Simulation summary

HfZr3S2Se4Te2, two-dimensional crystal by r2SCAN meta-GGA -> ionization energy 5.36 eV
rhombohedral SnBiSbTe4 (space group R3m), two-dimensional crystal, 1L by r2SCAN+rVV10 (remark: doubtful) -> ionization energy 5.10 eV